Calculated properties

Within r2SCAN+rVV10, a surface N atom (bonded to 2 H and Hf, and to Si of the adsorbate; donating an H bond to O; 0.6 Å above the adsorbate-free surface's top heavy atom) beside reacted SiMe3Cl (split into C3H9Si (on N) and Cl (on Hf)) on aminated monoclinic HfO2(001), with 3.8 bridging NH2 and 3.8 bridging OH per nm² (coverage 0.95 per nm²) (remark: the surface is metastable, as it has a lower form; other products may be lower) is found to have a N-H bond length (min) of 1.02 Å, a longest N–H bond length of 1.03 Å, a length of the N–Hf bond of 2.36 Å, a d(N–Si_ads) of 1.80 Å and a d(H···O) of the donated H-bond of 1.90 Å.

CH₃O on Si-terminated t-MoSi₂(112) (surface cell area 1.24 nm²) was studied in rev-vdW-DF2 (remark: not checked against measurements; the surface itself rearranges), where its adlayer energy of formation normalized per adsorbate, 6.5 adsorbates per nm², reference gases CH₄, H₂O and H₂ equals -0.10 eV, its adlayer energy of formation normalized per adsorbate, 7.3 adsorbates per nm², reference gases CH₄, H₂O and H₂ equals -0.03 eV and its adlayer energy of formation normalized per adsorbate, 9.7 adsorbates per nm², reference gases CH₄, H₂O and H₂ equals 0.20 eV.

Ta at the coincidence interface of Cu(111) with Ta-terminated WC-type TaN(0001) (areal solute density 1/0.66 nm⁻², commensurate 4:3 surface cells, θ = 30°, ε(TaN) = -0.6%, -0.6%) was studied in r²SCAN (remark: not checked against measurements; an idealized interface, with no sites tried inside the TaN; the host has moments that may be an artifact; the conductor would break within itself first), where its free-surface segregation energy of a solute from a substitutional site in bulk Cu to the TaN fracture surface (negative if bound) equals 0.09 eV.

the gas-phase dissociative electron attachment e⁻ + Sn(OH)(dmamp) → Sn(dmamp)⁻ (rearranged) + OH (dmamp: 1-dimethylamino-2-methyl-2-propoxo) was studied in B2GP-PLYP-D3(BJ)//ωB97X-D3(BJ) (remark: not checked against measurements), where its thermodynamic energy threshold E_thr at 0 K equals 3.84 eV.

Within HSE06 (relaxed in HSE06), Cl at an interstitial site in amorphous In-Zn oxide (In:Zn = 5:1 at. ratio) (site where it sits as a chloride ion in charge state -1, Cl bonded to two In atoms at 2.55 and 2.89 Å, EF at the CBM, relative to ½Cl₂) (remark: a learned potential made the glass; not checked against measurements; one site in one model) is found to have a formation energy in charge state -1 of -0.60 eV.

Within r²SCAN, bulk SiGe (F-43m) in which 3.7% of the silicon sites are occupied by carbon (impurity density 8.7×10²⁰ cm⁻³) (ordered-alloy model without spin-orbit coupling, periodic arrangement of neutral dopant atoms, undoped bulk r2SCAN cell dimensions) (remark: not checked against measurements) is found to have a v_doped/v_undoped (conduction band velocity, supercell folding corrected, at the filling level for one electron per dopant) of 0.91, a Bloch spectral weight of the unfolded CB where EF would lie if each dopant donated one electron of 90 %, a C character of the conduction band at the Fermi level corresponding to one electron per dopant of 4.8 % and a site-projected conduction-band weight (replaced atom, before doping, at the level reached with one electron per dopant) of 1.7 %.

the gas-phase dissociation CF3CHO⁻ → CF2CHO + F⁻ (parent molecule: trifluoroacetaldehyde) was studied in ωB97M-V//ωB97X-D3(BJ) (remark: not checked against measurements), where its dissociation energy at 0 K equals 1.97 eV.

Within r2SCAN+rVV10, an unsupported (110) nanosheet comprising 8 cationic layers of orthorhombic Pca21-Hf₀.₅Zr₀.₅O₂ (c is the polar axis, cation planes alternate between Hf and Zr, in-plane strain +1.5% (biaxial), nothing adsorbed) (remark: this method missed its lab check) is found to have an interlayer relaxation between cation layers 1 and 2 relative to the bulk (numbered from the surface, averaged over both faces) of -19.2 %, an interlayer relaxation between cation layers 2 and 3 relative to the bulk (numbered from the surface, averaged over both faces) of 8.8 %, an interlayer relaxation between cation layers 3 and 4 relative to the bulk (numbered from the surface, averaged over both faces) of -6.6 % and an interlayer relaxation between cation layers 4 and 5 relative to the bulk (numbered from the surface, averaged over both faces) of 4.0 %.

Within r2SCAN on r2SCAN+rVV10 geometries, an N atom (in C9H17HfN2; bonded to 2 C and Hf) of reacted HfCp(NMe2)3 (split into C9H17HfN2 (on Mo and O) and C2H6N (on Mo)) on Mo(110)-(2×1)-O (θ = 1/2, 3-fold hollow sites) (adsorbate coverage of 0.89 per nm²) (remark: other products may be lower; the hole is probably overscreened in this small cell) is found to have a Bader charge on N in the core-hole state, including the charge of the hole of -1.18 e and an extra electrons in the adsorbate's Bader volumes with the core hole relative to the ground state (overestimate of charge transfer) of 0.53.

Within r2SCAN+rVV10, AlMe2Cl adsorbed on bare bixbyite In2O3(111) (molecularly adsorbed at 0.56 per nm²) (remark: not checked against measurements) is found to have a ΔE_ads relative to ½ [Al(CH3)2Cl]2(g) of -2.38 eV.

the reaction of the OH⁻ anion with Ge(OH)₃–SiH₃ (model compound for SiGe) that cleaves the Ge–Si linkage in water (associative pathway, 3 additional explicit waters, etchant concentration 1 mol/L) was studied in LC-ωPBE-D3(BJ)/SMD//B3LYP-D4 (remark: this method missed its lab check; ωB97M-V's barriers for Ge and SiGe are far above those from measured etch rates), where its ΔG‡ at 25 °C (maximum rise in G from the reactants or any prior minimum) equals 94.6 kJ mol⁻¹ and its log10 k (Eyring, per bond, k in s⁻¹, 25 °C, 1 M etchant) equals -3.8.

Within scalar-relativistic PBE0, an isolated pair of neutral P and Tc atoms (lowest electronic state found, head-on collision, by centre-of-mass energy) (remark: not checked against measurements) is found to have a minimum approach distance at an energy of 1 eV of 1.643 Å, a minimum approach distance at an energy of 3 eV of 1.579 Å, a minimum approach distance at an energy of 10 eV of 1.442 Å, a minimum approach distance at an energy of 30 eV of 1.252 Å, a minimum approach distance at an energy of 100 eV of 1.006 Å and a minimum approach distance at an energy of 300 eV of 0.773 Å.

The reaction [C5H9O2]* + Ru(EtCp)2 → EtCp* + [C5H9O2]Ru(EtCp) (Ru(EtCp)2 = bis(ethylcyclopentadienyl)ruthenium) at a full inhibitor layer of pivalic acid (bound by tBuCOOH + OH* → C5H9O2* + H2O; 2.8 per nm²), less one molecule per cell, on amorphous SiO₂ with 4.1 OH per 100 Å² of surface (1.45 nm² supercell) was studied in optB88-vdW//r2SCAN+rVV10 (remark: not checked against measurements; from a constrained structure, not a true saddle; one patch of a glass that a learned potential made; the slab has a lower form), where its saddle-point energy relative to the isolated reactants equals 3.73 eV and its transition-state energy relative to the adsorbed state equals 5.02 eV.

Within HSE06 on r2SCAN geometries, an O atom (bonded to 1 Ga and 3 Zn at 1.91 to 2.07 Å) in amorphous phase of In-Ga-Zn-O with 1:3:6 cation stoichiometry (defect-free quenched configuration #2) (remark: such values missed their lab check; a learned potential made the glass) is found to have a ¹⁷O NMR quadrupolar coupling parameter C_Q of -2.74 MHz.

The reaction Ru(chd)(CO)3 → Ru(chd)(CO)3* (between the inhibitors; Ru(chd)(CO)3 = tricarbonyl(1,3-cyclohexadiene)ruthenium) at a full inhibitor layer of butanal (bound by butanal → C4H7O* + ½ H2; 3.8 per nm²), less one molecule per cell, on clean ruthenium (0001) surface (1.57 nm² supercell) was studied in optB88-vdW//r2SCAN+rVV10 (remark: not checked against measurements; the inhibitors move aside, over an unknown barrier; the top may be a constrained point on the way into the layer), where its saddle-point energy relative to the isolated reactants equals -0.05 eV and its transition-state energy relative to the adsorbed state equals 0.82 eV.

SiI₃OC(CH₃)(CHC(CH₃)(O)) on a PtSi(011) surface with an outermost Si layer (Miller indices for b < a < c) was studied in RPBE//rev-vdW-DF2 (remark: the same calculation in rev-vdW-DF2 missed its lab check; a lower, chelated state may have been missed), where its adsorption energy ΔE_ads (exothermic negative) equals -0.89 eV and its formation energy with gas-phase CH₄, H₂O, SiH₄, HI and H₂ molecules as reference equals 3.54 eV.